Relaxed structures from a DFT study of an N dangling bond (backed by two Ga and one Al) near the interface of SiO2 on the polar faces of Al0.25Ga0.75N

They can include metastable forms and reference structures, such as a clean host or a free molecule. Learned potentials proposed many of the starting structures, and made any amorphous part.

A reaction's end (Al20Ga59H6N75O73Si33), relaxed in r2SCAN:
266
Lattice="11.4786 0 0 -0.4415 11.4701 0 0.8757 -0.6175 24.9292" pbc="T T T"
N 2.28 8.864 0.432
N 8.494 7.17 0.488
N 4.621 11.068 0.588
N 9.404 4.147 0.67
N 6.241 4.892 0.744
N 3.279 5.709 0.703
N 0.159 6.432 0.703
N 5.415 7.93 0.687
N 1.021 3.341 0.85
N 7.788 10.319 0.837
N 1.875 0.411 0.869
N 10.374 1.121 0.938
N 7.23 1.902 0.873
N 10.753 9.559 0.856
N 4.137 2.692 0.959
Ga 10.297 7.692 1.238
Ga 4.088 9.299 1.214
Ga 3.756 0.857 1.347
Ga 11.215 4.631 1.3
Ga 8.038 5.397 1.256
Ga 1.914 7.019 1.262
Ga 7.217 8.504 1.31
Al 1.042 10.058 1.318
Ga 6.796 0.083 1.359
Ga 9.013 2.404 1.43
Ga 2.71 3.937 1.381
Al 5.001 6.16 1.371
Al 0.601 1.702 1.494
Ga 5.905 3.172 1.506
Al 9.483 10.84 1.462
N 8.033 5.445 3.242
N 10.273 7.721 3.216
N 4.104 9.225 3.218
N 1.101 9.979 3.216
N 6.775 0.085 3.305
N 3.723 0.85 3.301
N 11.16 4.694 3.285
N 5.005 6.216 3.273
N 1.972 7.013 3.251
N 7.158 8.481 3.257
N 9.439 10.789 3.324
N 0.617 1.611 3.357
N 8.977 2.401 3.361
N 5.912 3.203 3.416
N 2.816 3.995 3.356
Ga 1.947 0.321 3.903
Ga 4.116 2.665 3.946
Ga 1.032 3.435 3.916
Ga 9.4 4.214 3.928
Al 6.318 4.975 3.921
Al 3.259 5.738 3.9
Ga 0.161 6.471 3.87
Ga 8.515 7.217 3.894
Al 5.421 7.983 3.863
Al 2.383 8.752 3.888
Ga 10.779 9.493 3.877
Ga 7.657 10.267 3.927
Ga 4.574 11.016 3.926
Ga 10.322 1.115 3.955
Ga 7.209 1.873 3.975
N 1.942 0.335 5.842
N 6.326 4.973 5.818
N 3.233 5.757 5.81
N 8.524 7.245 5.849
N 5.415 8.026 5.778
N 2.407 8.737 5.814
N 10.776 9.511 5.822
N 10.315 1.108 5.884
N 7.191 1.836 5.909
N 4.117 2.647 5.889
N 0.995 3.441 5.868
N 9.44 4.213 5.878
N 0.188 6.452 5.851
N 7.623 10.306 5.882
N 4.602 11.005 5.89
Ga 2.777 3.957 6.449
Al 11.187 4.693 6.448
Al 1.928 6.98 6.423
Al 6.767 0.086 6.491
Ga 3.704 0.841 6.486
Ga 0.619 1.627 6.473
Ga 8.98 2.399 6.465
Ga 5.897 3.187 6.491
Ga 8.081 5.461 6.52
Ga 5.009 6.245 6.502
Ga 10.306 7.738 6.462
Ga 7.176 8.502 6.5
Al 4.143 9.252 6.456
Ga 1.059 10.027 6.466
Ga 9.432 10.777 6.46
N 11.187 4.666 8.338
N 1.933 6.96 8.327
N 6.764 0.106 8.387
N 3.677 0.884 8.442
N 0.653 1.576 8.421
N 8.979 2.384 8.385
N 5.869 3.226 8.447
N 2.813 3.917 8.39
N 10.28 7.769 8.411
N 4.182 9.23 8.371
N 1.071 10.091 8.431
N 9.442 10.764 8.396
N 8.038 5.443 8.474
N 5.063 6.245 8.501
N 7.136 8.479 8.467
Al 4.119 2.676 8.944
Ga 0.122 6.46 8.944
Ga 2.385 8.756 8.924
Ga 10.314 1.102 8.978
Ga 7.21 1.908 9.03
Ga 1.036 3.391 9.037
Ga 9.421 4.166 9.022
Ga 3.277 5.682 9.032
Ga 7.661 10.28 9.009
Ga 4.564 11.041 9.033
Al 1.96 0.368 9.051
Al 6.324 4.95 9.136
Ga 8.519 7.239 9.109
Ga 10.782 9.533 9.081
Al 5.426 8.006 9.155
N 4.09 2.726 10.783
N 10.305 1.118 10.885
N 9.438 4.103 10.935
N 0.158 6.487 10.87
N 2.366 8.685 10.863
N 7.697 10.289 10.928
N 1.994 0.388 11.003
N 7.259 1.914 10.982
N 0.998 3.308 10.986
N 3.207 5.719 11.022
N 4.537 11.022 11.023
N 6.32 4.93 11.1
N 8.541 7.242 11.051
N 5.348 8.078 11.15
N 10.832 9.576 11.082
Al 1.879 6.95 11.191
Ga 6.798 0.112 11.529
Ga 3.806 0.999 11.509
Ga 11.203 4.671 11.523
Ga 9.438 10.83 11.538
Al 0.555 1.54 11.566
Al 9.025 2.368 11.563
Ga 5.824 3.081 11.583
Ga 1.182 10.05 11.577
Ga 2.752 3.89 11.658
Ga 8.166 5.406 11.665
Ga 10.336 7.738 11.747
Ga 7.223 8.537 11.692
Al 3.949 9.335 11.663
Ga 4.979 6.213 11.8
O 5.077 1.973 13.038
O 2.684 9.756 13.113
O 11.721 0.959 13.187
H 2.802 3.78 13.177
O 6.951 -0.068 13.3
O 9.312 2.131 13.257
O 11.397 5.134 13.264
H 10.545 7.851 13.261
O 8.699 5.256 13.383
O 7.535 8.91 13.462
O 4.993 6.036 13.629
O 9.097 11.034 13.746
Si 10.302 1.081 13.964
Si 7.513 10.406 14.045
Si 10.091 5.235 14.19
Si 5.213 2.268 14.647
O 3.271 7.696 14.616
Si 3.013 9.281 14.682
O 6.39 3.41 14.77
O 4.408 10.037 14.916
Si 4.143 6.36 14.959
O 3.74 2.713 15.151
O 10.158 4.001 15.228
O 3.001 5.231 15.243
O 10.107 6.551 15.175
O 10.629 1.456 15.502
O 5.618 1.013 15.573
O 6.936 10.473 15.568
O 1.159 3.234 15.682
Si 2.693 3.747 15.819
O 1.897 9.554 15.822
O 7.759 5.591 15.893
Si 5.389 10.912 15.858
Si 11.072 2.952 16.014
Si 7.127 4.075 16.064
O 5.047 6.594 16.327
Si 8.956 6.67 16.286
O 8.645 8.269 16.519
O 10.926 9.666 16.648
O 8.137 3.009 16.744
O 5.925 4.277 17.14
Si 0.975 9.404 17.163
O 2.976 3.785 17.389
Si 9.477 9.397 17.351
O 4.908 10.552 17.352
O 10.629 3.063 17.582
O 8.613 10.747 17.635
Si 5.59 5.776 17.656
O 9.474 6.183 17.744
O 1.083 7.949 17.917
Si 9.072 2.971 18.08
O 1.444 10.553 18.233
O 6.92 6.29 18.484
Si 3.132 4.62 18.74
O 4.386 5.651 18.718
O 9.886 8.916 18.849
Si 5.379 -0.458 18.9
O 8.886 1.594 18.883
Si 8.43 5.788 18.921
Si 8.476 0.044 18.966
O 1.827 5.548 18.966
O 4.482 0.89 19.082
O 8.579 4.174 19.067
O 6.901 -0.057 19.182
Si 1.384 7.072 19.276
Si 1.691 -0.362 19.757
O 3.401 3.442 19.803
O 4.454 9.736 19.8
O 2.111 1.187 19.98
O 2.609 7.815 20.026
Si 3.601 1.863 20.052
Si 9.962 9.846 20.186
O 11.195 10.884 20.178
O 8.901 6.512 20.282
O 11.577 6.89 20.265
O 8.662 10.784 20.274
Si 3.271 9.113 20.725
O 2.146 10.274 20.81
Si 10.189 7.128 21.055
O 10.061 8.724 21.324
O 4.378 1.898 21.467
O 5.768 -0.268 22.111
O 3.631 8.677 22.258
Si 5.275 1.178 22.578
O 10.103 6.453 22.556
O 5.34 4.161 23.236
O 6.17 8.641 23.161
O 10.257 1.943 23.31
O 11.483 4.296 23.257
O 2.762 4.76 23.259
O 1.512 7.35 23.257
O 1.554 0.906 23.442
O 6.48 1.935 23.351
O 8.784 4.098 23.37
O 7.405 6.252 23.398
O 4.7 6.605 23.525
Ga 6.037 10.375 23.539
O 8.229 -0.562 23.556
H 1.744 1.858 23.607
O 8.755 8.322 23.56
Si 2.666 8.407 23.553
O 1.968 9.919 23.617
O 10.355 10.346 23.593
O 4.104 0.732 23.708
Ga 7.02 3.728 23.731
Ga 1.199 5.58 23.684
Si 8.965 6.733 23.677
Si 10.22 3.479 23.79
Si 4.2 5.078 23.832
Si 6.157 7.237 23.839
Ga 11.18 0.586 23.945
Si 8.877 9.844 23.996
Si 2.781 -0.067 24.076
H 8.059 1.264 24.778
H 11.579 9.027 24.764
H 5.1 2.111 24.876

A reaction's end (Al20Ga59H6N75O73Si33), relaxed in r2SCAN:
266
Lattice="11.4786 0 0 -0.4415 11.4701 0 0.8757 -0.6175 24.9292" pbc="T T T"
N 2.294 8.83 0.439
N 8.484 7.177 0.49
N 4.617 11.058 0.58
N 9.405 4.163 0.659
N 6.232 4.887 0.726
N 3.268 5.707 0.697
N 0.138 6.446 0.701
N 5.408 7.92 0.675
N 10.745 9.559 0.841
N 7.778 10.322 0.836
N 1.863 0.417 0.851
N 10.38 1.132 0.919
N 7.226 1.903 0.861
N 1.026 3.386 0.905
N 4.131 2.693 0.953
Ga 8.031 5.396 1.249
Ga 4.088 9.3 1.219
Ga 6.787 0.086 1.349
Ga 3.726 0.848 1.303
Ga 11.2 4.636 1.327
Ga 1.9 7.034 1.274
Ga 10.274 7.716 1.259
Ga 7.209 8.517 1.31
Al 1.041 10.075 1.275
Ga 9.023 2.393 1.394
Ga 2.714 3.922 1.419
Al 5.009 6.161 1.378
Al 9.483 10.863 1.433
Al 0.602 1.713 1.453
Ga 5.901 3.162 1.499
N 8.023 5.45 3.234
N 1.965 7.01 3.247
N 10.265 7.726 3.22
N 4.101 9.224 3.216
N 1.097 9.978 3.192
N 6.769 0.088 3.298
N 3.72 0.851 3.28
N 0.616 1.618 3.337
N 8.973 2.407 3.34
N 11.147 4.709 3.299
N 4.999 6.218 3.269
N 7.15 8.484 3.253
N 9.434 10.794 3.306
N 5.91 3.204 3.408
N 2.825 4.001 3.376
Ga 1.941 0.326 3.877
Ga 10.322 1.123 3.93
Ga 4.117 2.655 3.943
Ga 1.025 3.434 3.901
Ga 9.387 4.213 3.924
Al 6.313 4.973 3.919
Al 3.257 5.741 3.911
Ga 0.152 6.478 3.881
Ga 8.505 7.219 3.893
Al 5.417 7.987 3.864
Al 2.375 8.759 3.878
Ga 10.777 9.509 3.863
Ga 7.656 10.275 3.915
Ga 4.567 11.024 3.914
Ga 7.211 1.875 3.963
N 1.938 0.337 5.827
N 6.32 4.975 5.815
N 3.23 5.763 5.814
N 8.518 7.246 5.846
N 5.411 8.026 5.776
N 2.401 8.739 5.806
N 10.771 9.515 5.811
N 10.311 1.113 5.867
N 7.188 1.839 5.9
N 4.115 2.646 5.887
N 0.991 3.446 5.86
N 9.433 4.215 5.874
N 0.184 6.457 5.855
N 7.619 10.309 5.873
N 4.597 11.007 5.882
Ga 2.773 3.957 6.442
Al 11.182 4.694 6.442
Al 1.924 6.985 6.425
Al 4.138 9.255 6.449
Ga 9.427 10.783 6.448
Al 6.762 0.088 6.481
Ga 3.698 0.84 6.477
Ga 0.614 1.629 6.458
Ga 8.977 2.399 6.457
Ga 5.895 3.186 6.487
Ga 8.076 5.463 6.518
Ga 5.006 6.247 6.504
Ga 10.3 7.745 6.458
Ga 7.172 8.507 6.496
Ga 1.054 10.032 6.454
N 11.182 4.668 8.334
N 1.929 6.962 8.328
N 6.76 0.107 8.38
N 3.673 0.885 8.437
N 0.649 1.579 8.41
N 8.975 2.386 8.378
N 5.866 3.228 8.445
N 2.81 3.919 8.386
N 10.274 7.771 8.407
N 4.178 9.231 8.366
N 1.065 10.093 8.422
N 9.437 10.768 8.387
N 8.034 5.445 8.473
N 5.06 6.246 8.502
N 7.132 8.481 8.464
Al 4.116 2.677 8.939
Ga 0.116 6.462 8.939
Ga 2.38 8.76 8.918
Al 1.954 0.37 9.039
Ga 10.31 1.105 8.97
Ga 7.207 1.909 9.025
Ga 1.032 3.392 9.03
Ga 9.417 4.167 9.019
Ga 3.274 5.682 9.031
Ga 7.657 10.283 9.003
Ga 4.561 11.042 9.026
Al 6.321 4.951 9.137
Ga 8.513 7.241 9.106
Ga 10.775 9.536 9.071
Al 5.421 8.008 9.154
N 4.087 2.727 10.781
N 10.302 1.12 10.878
N 9.435 4.104 10.934
N 0.153 6.489 10.866
N 2.361 8.688 10.858
N 7.692 10.29 10.923
N 1.988 0.387 10.994
N 7.257 1.914 10.977
N 0.995 3.309 10.98
N 3.205 5.721 11.023
N 8.536 7.243 11.049
N 4.534 11.021 11.02
N 6.318 4.932 11.102
N 10.824 9.576 11.074
Al 1.875 6.952 11.183
N 5.344 8.078 11.15
Ga 6.794 0.114 11.527
Ga 3.799 0.997 11.489
Ga 11.201 4.672 11.52
Ga 9.433 10.832 11.531
Al 0.551 1.542 11.559
Al 9.023 2.368 11.559
Ga 5.823 3.082 11.582
Ga 1.173 10.05 11.56
Ga 2.749 3.891 11.658
Ga 8.165 5.407 11.669
Ga 10.331 7.739 11.743
Ga 7.22 8.54 11.69
Al 3.944 9.334 11.666
Ga 4.976 6.213 11.805
O 5.093 1.99 13.04
O 2.701 9.735 13.118
O 11.721 0.96 13.18
H 2.798 3.783 13.178
O 6.949 -0.069 13.298
O 9.313 2.132 13.253
O 11.402 5.136 13.262
H 10.54 7.853 13.257
O 8.706 5.266 13.387
O 7.534 8.912 13.461
O 4.994 6.033 13.635
O 9.097 11.036 13.743
Si 10.304 1.082 13.96
Si 7.513 10.407 14.044
Si 10.099 5.237 14.192
Si 5.229 2.279 14.648
O 3.297 7.697 14.653
Si 3.026 9.28 14.692
O 6.405 3.421 14.781
O 4.409 10.054 14.931
Si 4.162 6.355 14.978
O 3.755 2.716 15.156
O 10.169 3.998 15.226
O 10.12 6.546 15.188
O 3.018 5.23 15.275
O 10.639 1.456 15.497
O 5.641 1.027 15.573
O 6.942 10.476 15.57
O 1.173 3.234 15.689
Si 2.708 3.741 15.833
O 1.899 9.55 15.825
O 7.779 5.581 15.916
Si 5.399 10.926 15.865
Si 11.084 2.95 16.011
Si 7.146 4.066 16.08
O 5.075 6.579 16.343
Si 8.973 6.663 16.302
O 8.653 8.259 16.532
O 10.932 9.658 16.662
O 8.156 2.995 16.753
O 5.949 4.262 17.164
Si 0.983 9.396 17.169
O 2.991 3.759 17.409
Si 9.485 9.387 17.364
O 4.914 10.584 17.361
O 10.648 3.06 17.581
O 8.624 10.738 17.647
Si 5.613 5.762 17.675
O 9.492 6.183 17.765
O 1.085 7.937 17.921
Si 9.094 2.96 18.086
O 1.458 10.537 18.242
O 6.939 6.276 18.512
O 4.403 5.632 18.732
Si 3.143 4.609 18.75
Si 5.395 -0.447 18.915
O 8.916 1.584 18.894
Si 8.452 5.775 18.941
O 9.887 8.9 18.863
Si 8.493 0.038 18.978
O 1.841 5.543 18.973
O 4.51 0.905 19.13
O 8.602 4.161 19.075
O 6.918 -0.052 19.189
Si 1.399 7.069 19.281
Si 1.698 -0.371 19.765
O 3.388 3.447 19.843
O 4.468 9.733 19.791
O 2.106 1.185 19.954
O 2.623 7.816 20.023
Si 3.588 1.857 20.078
Si 9.97 9.835 20.197
O 11.204 10.868 20.18
O 8.928 6.481 20.315
O 11.601 6.878 20.288
O 8.671 10.773 20.287
Si 3.288 9.116 20.723
O 2.166 10.277 20.816
Si 10.212 7.122 21.071
O 10.076 8.713 21.337
O 4.311 1.9 21.525
O 5.785 -0.27 22.066
O 3.661 8.668 22.246
Si 5.247 1.141 22.589
O 10.144 6.47 22.598
H 2.609 3.808 22.954
O 6.138 8.63 23.146
O 5.329 4.125 23.228
O 11.507 4.249 23.217
O 2.757 4.723 23.242
O 1.627 7.266 23.198
O 6.462 1.917 23.341
O 1.556 0.826 23.378
O 10.221 1.906 23.354
O 8.793 4.091 23.353
O 7.404 6.249 23.384
O 4.689 6.581 23.501
Ga 6.013 10.37 23.523
O 8.197 -0.566 23.554
O 8.725 8.333 23.555
Si 2.715 8.386 23.555
O 10.337 10.353 23.614
O 4.14 0.634 23.732
Ga 7.038 3.68 23.724
Ga 1.033 5.642 23.715
Si 8.957 6.752 23.686
O 2 9.848 23.675
Si 10.222 3.444 23.781
Si 6.159 7.235 23.832
Ga 11.316 0.596 23.879
Si 4.269 5.069 23.884
Si 2.708 -0.053 24.022
Si 8.866 9.863 23.995
H 8.065 1.249 24.765
H 11.555 9.041 24.751
H 5.08 2.115 24.869

A reaction's end (Al20Ga59H6N75O73Si33), relaxed in r2SCAN:
266
Lattice="11.4786 0 0 -0.4415 11.4701 0 0.8757 -0.6175 24.9292" pbc="T T T"
N 2.296 8.833 0.446
N 8.493 7.17 0.49
N 4.622 11.057 0.586
N 9.401 4.15 0.685
N 6.239 4.888 0.748
N 3.292 5.711 0.724
N 0.158 6.44 0.707
N 5.42 7.926 0.687
N 1.032 3.389 0.85
N 10.753 9.559 0.845
N 7.784 10.319 0.841
N 1.878 0.41 0.865
N 10.373 1.126 0.929
N 7.224 1.898 0.868
N 4.132 2.691 0.953
Ga 10.291 7.708 1.234
Ga 4.092 9.294 1.217
Ga 6.792 0.078 1.35
Ga 3.743 0.843 1.309
Ga 11.152 4.694 1.341
Ga 8.029 5.4 1.256
Ga 1.918 7.027 1.27
Ga 7.219 8.509 1.307
Al 1.051 10.061 1.283
Ga 9.012 2.386 1.407
Ga 2.784 3.969 1.43
Al 5.018 6.168 1.379
Al 9.484 10.85 1.439
Al 0.592 1.651 1.459
Ga 5.909 3.164 1.502
N 8.036 5.447 3.244
N 10.275 7.72 3.214
N 4.107 9.224 3.221
N 1.102 9.982 3.201
N 6.776 0.086 3.301
N 3.727 0.852 3.284
N 0.627 1.643 3.322
N 11.171 4.688 3.287
N 5.008 6.217 3.28
N 1.973 7.012 3.257
N 7.16 8.483 3.257
N 9.445 10.793 3.311
N 8.975 2.403 3.351
N 5.911 3.204 3.414
N 2.808 3.996 3.363
Ga 1.951 0.327 3.879
Ga 10.326 1.122 3.932
Ga 4.123 2.652 3.947
Ga 1.031 3.434 3.949
Ga 9.393 4.208 3.927
Al 6.32 4.975 3.923
Al 3.263 5.747 3.91
Ga 0.164 6.481 3.876
Ga 8.516 7.221 3.894
Al 5.425 7.987 3.867
Al 2.383 8.76 3.883
Ga 10.783 9.5 3.865
Ga 7.662 10.272 3.918
Ga 4.574 11.019 3.918
Ga 7.211 1.871 3.969
N 1.941 0.341 5.825
N 6.328 4.974 5.819
N 3.235 5.758 5.813
N 8.526 7.247 5.849
N 5.417 8.028 5.78
N 2.407 8.74 5.811
N 10.778 9.513 5.814
N 10.322 1.113 5.867
N 7.194 1.839 5.905
N 4.117 2.65 5.887
N 0.997 3.445 5.881
N 9.444 4.215 5.874
N 0.188 6.452 5.851
N 7.626 10.31 5.876
N 4.601 11.008 5.886
Al 1.929 6.984 6.423
Al 6.768 0.088 6.486
Ga 3.702 0.841 6.48
Ga 0.62 1.623 6.475
Ga 8.984 2.398 6.459
Ga 5.9 3.187 6.49
Ga 2.783 3.96 6.458
Al 11.186 4.698 6.456
Ga 8.083 5.464 6.519
Ga 5.013 6.248 6.505
Ga 10.307 7.744 6.461
Ga 7.178 8.507 6.499
Al 4.144 9.256 6.453
Ga 1.06 10.032 6.458
Ga 9.434 10.781 6.451
N 11.188 4.67 8.341
N 1.933 6.963 8.326
N 6.765 0.108 8.383
N 3.677 0.887 8.437
N 0.655 1.578 8.419
N 8.982 2.386 8.379
N 5.87 3.228 8.446
N 2.815 3.92 8.394
N 10.282 7.773 8.41
N 4.182 9.233 8.369
N 1.072 10.096 8.425
N 9.444 10.768 8.389
N 8.04 5.445 8.473
N 5.064 6.247 8.502
N 7.138 8.482 8.465
Al 4.121 2.677 8.945
Ga 0.123 6.465 8.946
Ga 2.385 8.76 8.923
Ga 10.314 1.104 8.977
Ga 7.212 1.91 9.027
Ga 1.036 3.393 9.04
Ga 9.421 4.167 9.023
Ga 3.278 5.686 9.035
Ga 7.663 10.283 9.006
Ga 4.565 11.044 9.031
Al 1.962 0.37 9.052
Al 6.325 4.952 9.137
Ga 8.52 7.242 9.108
Ga 10.783 9.539 9.079
Al 5.427 8.009 9.155
N 4.091 2.729 10.782
N 10.306 1.12 10.883
N 9.438 4.104 10.935
N 0.158 6.49 10.871
N 2.366 8.688 10.861
N 7.699 10.291 10.925
N 1.996 0.391 11.003
N 7.26 1.916 10.979
N 0.998 3.31 10.986
N 3.208 5.723 11.024
N 4.538 11.024 11.022
N 6.321 4.933 11.1
N 8.542 7.245 11.05
N 5.348 8.08 11.149
N 10.833 9.579 11.08
Al 1.88 6.954 11.195
Ga 6.799 0.114 11.527
Ga 3.809 1.003 11.513
Ga 11.203 4.673 11.524
Ga 9.439 10.832 11.541
Al 0.555 1.541 11.566
Al 9.026 2.369 11.562
Ga 5.825 3.083 11.583
Ga 1.184 10.053 11.581
Ga 2.753 3.892 11.659
Ga 8.166 5.408 11.666
Ga 10.336 7.741 11.748
Ga 7.224 8.54 11.691
Al 3.949 9.337 11.664
Ga 4.98 6.215 11.803
O 5.075 1.974 13.035
O 2.679 9.757 13.113
O 11.719 0.955 13.185
H 2.803 3.782 13.178
O 6.95 -0.065 13.298
O 9.313 2.13 13.255
O 11.398 5.137 13.265
H 10.543 7.856 13.261
O 8.701 5.258 13.382
O 7.531 8.912 13.461
O 4.991 6.033 13.63
O 9.094 11.034 13.745
Si 10.301 1.08 13.965
Si 7.508 10.407 14.047
Si 10.091 5.236 14.191
Si 5.211 2.271 14.646
O 3.273 7.697 14.611
Si 3.01 9.281 14.684
O 6.389 3.413 14.766
O 4.403 10.041 14.914
Si 4.141 6.36 14.961
O 3.738 2.717 15.148
O 10.158 3.999 15.225
O 2.999 5.232 15.248
O 10.107 6.55 15.178
O 10.63 1.456 15.501
O 5.618 1.017 15.568
O 6.929 10.474 15.569
O 1.158 3.235 15.684
Si 2.693 3.748 15.824
O 1.896 9.549 15.826
O 7.759 5.59 15.892
Si 5.382 10.916 15.86
Si 11.071 2.952 16.015
Si 7.126 4.075 16.062
O 5.045 6.595 16.33
Si 8.955 6.668 16.288
O 8.644 8.267 16.52
O 8.135 3.008 16.741
O 10.927 9.66 16.65
O 5.922 4.277 17.136
Si 0.974 9.395 17.169
O 2.976 3.779 17.394
Si 9.478 9.394 17.353
O 4.892 10.566 17.352
O 10.626 3.063 17.581
O 8.617 10.745 17.633
Si 5.587 5.773 17.658
O 9.47 6.18 17.747
O 1.075 7.933 17.912
Si 9.069 2.968 18.078
O 1.444 10.534 18.245
O 6.917 6.286 18.486
Si 3.131 4.611 18.748
O 4.384 5.644 18.72
Si 5.374 -0.456 18.905
O 8.884 1.59 18.88
Si 8.427 5.783 18.924
O 9.882 8.91 18.852
Si 8.476 0.039 18.964
O 1.824 5.54 18.972
O 4.487 0.893 19.108
O 8.574 4.169 19.066
O 6.901 -0.066 19.171
Si 1.38 7.065 19.276
Si 1.69 -0.37 19.768
O 3.399 3.438 19.815
O 4.452 9.729 19.791
O 2.102 1.182 19.967
O 2.601 7.816 20.019
Si 3.588 1.857 20.076
Si 9.958 9.84 20.19
O 11.194 10.871 20.186
O 8.899 6.501 20.288
O 11.573 6.884 20.269
O 8.66 10.781 20.273
Si 3.272 9.109 20.721
O 2.152 10.273 20.822
Si 10.185 7.123 21.057
O 10.05 8.716 21.328
O 4.348 1.889 21.498
O 5.791 -0.265 22.081
O 3.648 8.658 22.243
Si 5.253 1.152 22.59
O 10.105 6.451 22.563
O 5.348 4.169 23.239
O 1.556 7.309 23.239
O 6.154 8.63 23.157
O 11.483 4.271 23.284
O 2.754 4.697 23.345
O 6.454 1.926 23.367
O 10.201 1.909 23.381
O 8.782 4.097 23.381
O 7.401 6.247 23.397
O 1.552 0.876 23.494
O 4.684 6.598 23.538
Si 2.7 8.377 23.55
Ga 6.022 10.368 23.523
O 8.208 -0.568 23.564
O 8.739 8.322 23.569
O 10.343 10.344 23.614
O 4.134 0.649 23.733
Ga 7.021 3.708 23.728
Ga 1.191 5.569 23.681
Si 8.959 6.736 23.678
O 2.004 9.86 23.67
Si 10.211 3.454 23.796
Si 6.152 7.229 23.838
Ga 11.286 0.587 23.878
Si 4.205 5.067 23.85
Si 2.72 -0.059 24.033
Si 8.87 9.851 23.997
H 8.062 1.253 24.771
H 1.938 2.761 24.753
H 11.574 9.035 24.753
H 5.098 2.118 24.869
